Q: What does a fit to the RPA's screening (on r2SCAN's bands) give for AlGeP (No. 156)?
A: The inverse screening length is 1.20 Å⁻¹.

Q: What does a fit to the RPA's screening (on r2SCAN's bands) give for 2H-YCuO2 (P63/mmc)?
A: The inverse screening length is 1.33 Å⁻¹.

Task: estimate the a fit to the RPA's screening (on r2SCAN's bands) result for alpha-AlCaF5.
Answer: inverse screening length 1.47 Å⁻¹

Task: estimate the a fit to the RPA's screening (on r2SCAN's bands) result for Nb4LaNaO12 (No. 139).
Answer: inverse screening length 1.32 Å⁻¹